Calculated properties

When a Zn atom (bonded to 4 O; 3.76 Å from the defect) at interstitial H (charge +1; as a hydroxyl; nearest metals Zn at 2.3 Å, Ga at 2.4 Å, In at 2.5 Å, In at 2.8 Å and Zn at 3.0 Å) in a-InGaZnO4 obtained at a quenching rate of 3 K ps⁻¹ is calculated with LAK on r2SCAN geometries (remark: such values missed their lab check; a learned potential made the glass; includes a lasting rearrangement of the glass), the zinc-67 quadrupolar coupling C_Q is -21.1 MHz.